Calculated properties

- theta-alumina, gold diffusing interstitially, path: the lowest for long-range travel along one line, charge +1: DFT-PBEsol (remark: a rival form or path lies close; not checked against measurements) lowest principal value of the saddle's elastic dipole less the ground state's orientation average (positive if it expands the crystal) -3.6 eV, middle principal value of the saddle's elastic dipole less the ground state's orientation average (positive if it expands the crystal) 2.1 eV, highest principal value of the saddle's elastic dipole less the ground state's orientation average (positive if it expands the crystal) 7.3 eV
- zinc-blende gallium antimonide (space group F-43m), migration of the B_Ga–v_Ga pair, path: the lowest for long-range travel, charge -3: DFT-PBEsol (remark: not checked against measurements) lowest principal value of the saddle's elastic dipole less the ground state's orientation average (positive if it expands the crystal) -5.9 eV, middle principal value of the saddle's elastic dipole less the ground state's orientation average (positive if it expands the crystal) 1.7 eV, highest principal value of the saddle's elastic dipole less the ground state's orientation average (positive if it expands the crystal) 3.2 eV
- MgO (magnesium oxide) (space group Fm-3m), chromium diffusing interstitially, path: the lowest for long-range travel, charge +1: DFT (r2SCAN) (remark: the supercell may bias an open shell's anisotropy; not checked against measurements) lowest principal value of the saddle's elastic dipole less the ground state's orientation average (positive if it expands the crystal) -17.1 eV, middle principal value of the saddle's elastic dipole less the ground state's orientation average (positive if it expands the crystal) 6.2 eV, highest principal value of the saddle's elastic dipole less the ground state's orientation average (positive if it expands the crystal) 12.2 eV
- bcc tantalum, vacancy-mediated vanadium diffusion on the tantalum sublattice, path: the lowest for long-range travel: RPBE (remark: a rival form or path lies close; the same calculation in PBEsol missed its lab check) lowest principal value of the saddle's elastic dipole less the ground state's orientation average (positive if it expands the crystal) 1.6 eV, middle principal value of the saddle's elastic dipole less the ground state's orientation average (positive if it expands the crystal) 2.5 eV, highest principal value of the saddle's elastic dipole less the ground state's orientation average (positive if it expands the crystal) 2.5 eV
- cubic yttrium oxide (space group Ia-3), carbon diffusing interstitially, path: the lowest for long-range travel along one line, charge -2: DFT (r2SCAN) (remark: a rival form or path lies close; not checked against measurements) lowest principal value of the saddle's elastic dipole less the ground state's orientation average (positive if it expands the crystal) -10.7 eV, middle principal value of the saddle's elastic dipole less the ground state's orientation average (positive if it expands the crystal) -2.1 eV, highest principal value of the saddle's elastic dipole less the ground state's orientation average (positive if it expands the crystal) 7.1 eV
- fcc gold, migration of the Re_Au–v_Au pair, path: the lowest for long-range travel: DFT-PBEsol (remark: this method missed its lab check) lowest principal value of the saddle's elastic dipole less the ground state's orientation average (positive if it expands the crystal) 1.4 eV, middle principal value of the saddle's elastic dipole less the ground state's orientation average (positive if it expands the crystal) 3.6 eV, highest principal value of the saddle's elastic dipole less the ground state's orientation average (positive if it expands the crystal) 9.9 eV
- zinc-blende boron nitride, beryllium diffusing interstitially, path: the lowest for long-range travel, charge +2: DFT-PBEsol (remark: not checked against measurements) lowest principal value of the saddle's elastic dipole less the ground state's orientation average (positive if it expands the crystal) -4.5 eV, middle principal value of the saddle's elastic dipole less the ground state's orientation average (positive if it expands the crystal) 5.7 eV, highest principal value of the saddle's elastic dipole less the ground state's orientation average (positive if it expands the crystal) 5.7 eV